r2SCAN meta-GGA run on trinickel silicide (I4/mmm) finished: magnetic moment per atom = 0.00 μB/atom
r2SCAN meta-GGA run on CuZr3PS4 (P2/m) finished: magnetic moment per atom = 0.00 μB/atom
r2SCAN meta-GGA run on Pt3B (C2/m) finished: magnetic moment per atom = 0.00 μB/atom
r²SCAN+rVV10 run on cobaltous chloride (P-3m1) finished: magnetic moment per atom = 0.00 μB/atom